Ge(100)-(2×1) with the dangling bond of every dimer atom saturated by one H, surface Ge atom (bonded to 3 Ge, and to Si of the adsorbate; level with the adsorbate-free surface's top heavy atom) beside the adsorbed product of the step Ge-H* + SiH3(NiPr2) → Ge-SiH3* + HNiPr2, coverage 0.78 per nm² by r2SCAN ΔSCF on r2SCAN+rVV10 geometries (remark: its lab check passed, but had no case like this; a 3p hole stands in for the 3d one; the product may have lower forms) -> core-level Ge 3d5/2 binding energy (from the vacuum level of the adsorbate-free surface, calibrated to one measured line) 33.65 eV, core-level Ge 3d5/2 binding-energy shift (relative to the substrate's own line) -0.01 eV, initial-state part of the Ge 3d5/2 shift (relative to the substrate's own line) -0.11 eV, final-state (screening) part of the Ge 3d5/2 shift (relative to the substrate's own line) 0.10 eV
Si0.5Ge0.5(100)-(2×1):H with one H per dimer atom, surface Ge atom (bonded to H and 2 Ge, and to S of the adsorbate; 0.1 Å above the adsorbate-free surface's top heavy atom) beside adsorbed atomic S, coverage 0.82 per nm² by PBEsol ΔSCF on r2SCAN+rVV10 geometries (remark: its lab check passed, but had no case like this; one random arrangement of the alloy; a 3p hole stands in for the 3d one; a bond of the surface opens) -> core-level Ge 3d5/2 binding energy (from the vacuum level of the adsorbate-free surface, calibrated to one measured line) 34.34 eV, core-level Ge 3d5/2 binding-energy shift (relative to the substrate's own line) 0.65 eV
bare Al(111), Ge atom (in GeH3; bonded to 3 H, and to Al of the surface) of the adsorbed product of the step GeH4 → GeH3* + H*, coverage 0.91 per nm² by RPBE ΔSCF on r2SCAN+rVV10 geometries (remark: its lab check passed, but had no case like this; a 3p hole stands in for the 3d one; the product may have lower forms) -> core-level Ge 3d5/2 binding energy (from the Fermi level, calibrated to one measured line) 29.21 eV
α-cristobalite SiO2(101) with 4.9 single silanols per nm², Ge atom (in GeH3O3; bonded to 2 H and O, and to O of the surface) of the adsorbed product of the step O-GeH3* + O3 → O-GeH2(OOOH)* (earlier: Ge2H6 binds at O-H and loses GeH3 as GeH4; GeH3 = germyl), coverage 0.61 per nm² by r2SCAN ΔSCF on r2SCAN+rVV10 geometries (remark: its lab check passed, but had no case like this; a 3p hole stands in for the 3d one; the product may have lower forms) -> core-level Ge 3d5/2 binding energy (from the vacuum level of the adsorbate-free surface, calibrated to one measured line) 37.65 eV